{"formula": "cubic CoNiSn", "sg": "#216", "xc": "DFT-PBEsol", "remark": "not the ground state", "net magnetic moment [μB/atom]": 0.5}